Simulation summary

formula & symmetry & case & theory & mean atomic volume [Å^3/atom] \\
\hline
Ag3SbTe4 & I-42m & - & AM05 & 32 \\
Cu2SiS3 & Cmc21 & - & PET-OMat-S (machine-learned potential) & 18 \\
trigonal Zr3SeTe5 & P3m1 & +0.8% (0001) biaxial strain & r²SCAN+D3(BJ) & 30 \\
Li4Mg2Cd2BiSb3 & Fmm2 & - & PET-MAD-S 1.6 (machine-learned potential) & 25 \\
orthorhombic Si3GeO8 & Pmmm & - & PET-OMAD-S (machine-learned potential) & 8 \\
hexagonal Zr4InC2S & P-6m2 & - & LDA & 16 \\
trigonal Mg3Cd3Se2Te4 & P3m1 & +0.5% (0001) biaxial strain & PBEsol & 31 \\
tetragonal Pb2SSe & I41/amd & under an applied pressure of 1 GPa & LDA & 26 \\